First-principles data

With DFT-PBEsol, we obtain for a 6-µm-thick 3C-AlGa$_{3}$N$_{4}$ drift layer with a doping concentration of 1 × 10¹⁶ cm⁻³ a ΔE vs. binaries of 11.9 meV atom⁻¹.
Calculations on TlSbO3 [P-31c] with hybrid DFT (HSE06) yield a computed smallest valence-to-conduction band separation at the same k-point of 3.22 eV.
Calculations on the (001) facet of Ag1 Ba1 Bi1 [P4/nmm] with DFT (r2SCAN) yield a specific surface energy of 0.27 J/m2.
With VASP (PBEsol with hybrid band edges), we obtain for Ge:Ga (N_Ga = 10^20.01 cm⁻³, T$_{growth}$ = 840 °C) a log₁₀(compensating charge density/cm⁻³) of 13.04.
Calculations on the (311) facet of Sc [Fm$\bar{3}$m] with DFT-PBE yield a specific surface energy of 1.28 J/m2.
With DFT (r2SCAN), we obtain for Lu1 O8 V2 Y1 [I$\bar{4}$m2] a theoretical density of 5.25 g/cm3 and a cohesive energy of 6.65 eV atom⁻¹.
With DFT-PBEsol, we obtain for calcium on (110)-oriented silicon capped with 3 atomic layers of ZnS a decimal logarithm of the density of states at the middle of the band gap of 13.09 per eV and cm² and a work per unit area to separate the interface into two free surfaces of 1.28 J/m2.
With GW (G0W0 from r²SCAN), we obtain for B1 P1 S2 Se2 [P$\bar{4}$] a computed band gap of 2.91 eV.
Calculations on tantalum-doped WS$_{2}$ with a dopant concentration of 10^20.4 cm⁻³, annealed at 425 °C after growth at 600 °C, an anion share of 0.6 and a hydrogen partial pressure of 10^−3.5 bar with our DFT code (r²SCAN) (remark: hydrogen from H2 or its compound with the anion, whichever gives it the lower chemical potential) yield a log10 of the hole concentration in cm⁻³ of 20.40, an acceptor transition level relative to the VBM of 0.110 eV, a log10 dopant solubility [cm^-3] of 20.43 and a dopant supersaturation of -0.0164 eV.
Calculations on Al1 O16 Rh3 V4 [C2/m] with DFT (r2SCAN) yield a volume of 11.7 A^3/atom.
Calculations on F4 Na1 Tl1 [I4$_{1}$/amd] with DFT (r2SCAN) yield a total magnetic moment per atom of 0.00 μ_B/atom.
Calculations on H2 Hf1 O6 P2 [P2$_{1}$/c] with DFT (r2SCAN) yield an ε$_{∞}$ (r2SCAN) of 2.89.
With hybrid DFT (HSE06), we obtain for Cl3 Cu1 Hg1 [C2/c] a computed smallest valence-to-conduction band separation at the same k-point of 1.35 eV.
With DFT-PBE, we obtain for As2 Cs1 Ru2 [I4/mmm] a formation enthalpy of -0.39 eV atom⁻¹.
With DFT (r2SCAN), we obtain for LiAl3B2O8 [Pmc21] a volume of 8.1 A^3/atom.
Calculations on Cs1 Rh2 Si2 [I4/mmm] (no spin) with DFT-PBE yield a theoretical density of 5.31 g/cm3, a cohesive energy of 4.76 eV atom⁻¹ and a total DOS at the Fermi energy of 0.46 per eV per atom.
Calculations on Li2PtSn [F-43m] with DFT (r2SCAN) yield a theoretical density of 8.68 g/cm3, a cohesive energy of 3.71 eV atom⁻¹ and a total DOS at the Fermi energy of 0.32 per eV per atom.
With DFT (r2SCAN), we obtain for Ca1 Cl5 Cs3 [I4/mcm] a computed band gap of 4.89 eV.
Calculations on the (111) facet of L12 Pd$_{3}$Sn [Pm$\bar{3}$m] with learned potential, on a structure that it relaxed and DFT didn't yield a C adsorption energy from a machine-learned potential (structure relaxed with the same potential) of 3.55 eV, a CH$_{3}$ adsorption energy from relaxation with a machine-learned potential of 0.79 eV and an adsorption energy difference E$_{ads}$(C) − E$_{ads}$(CH$_{3}$) from MLIP relaxations of 2.77 eV.
Calculations on Bi2 In4 Ni1 Pa2 [I4/mmm] with DFT (r2SCAN) yield a theoretical density of 10.18 g/cm3, a cohesive energy of 3.74 eV atom⁻¹ and a total DOS at the Fermi energy of 0.72 per eV per atom.
With r²SCAN+rVV10, we obtain for H6 K2 Pd1 [Fm$\bar{3}$m] a volume of 14.5 A^3/atom.
With DFT (r2SCAN), we obtain for O1 Se1 Zr1 [P4/nmm] a weighted surface energy of the Wulff shape of 0.31 J/m2, an area fraction of the dominant facet family in the Wulff shape of 79 %, a flatness of the equilibrium crystal shape of 6.98, an elongation of the Wulff shape of 1, a sphericity of the equilibrium crystal shape of 0.53 and a formation energy of a 5-nanometer particle of -2.534 eV atom⁻¹.
With r²SCAN+rVV10, we obtain for C2 Ni1 Th2 [I4/mmm] a formation enthalpy of -0.47 eV atom⁻¹.
Calculations on P4 Ru6 Sr1 [P$\bar{6}$m2] with DFT (r2SCAN) yield a theoretical density of 8.68 g/cm3, an E$_{hull}$ (compound itself excluded from the hull) of 83 meV atom⁻¹, a cohesive energy of 5.47 eV atom⁻¹ and a total DOS at the Fermi energy of 0.41 per eV per atom.